Formula, Symmetry, Case, Method, Result
UPt₂Ga, "Pnma, #62", -, r2SCAN, formation energy -0.87 eV/atom
Sr₂₃PtNb₄O₃₂, "Pm, #6", -, r2SCAN, cell volume per atom 17.3 Å³/atom
Ni₂TiIn, "Fm3̄m, #225", (110) surface, r2SCAN, DFT-r2SCAN adsorption energy of atomic fluorine -1.869 eV
RuBe₇Ge₈As₁₆, "P1, #1", -, r2SCAN, cell volume per atom 20.1 Å³/atom
Sr₂₃CaZr₄O₃₂, "Cmmm, #65", -, r²SCAN0, computed band gap E_g 6.36 eV
Cu16Hg8AuSi7Te24S8, P1, -, r²SCAN+rVV10, computed band gap E_g 0.00 eV
calcium manganese pyrophosphate, "P1̄, #2", -, r²SCAN+U, surface oxygen vacancy formation energy 4.39 eV
La2Te2S, Pnma, -, r²SCAN+rVV10, modulus of rigidity 32 GPa; Young's modulus 81 GPa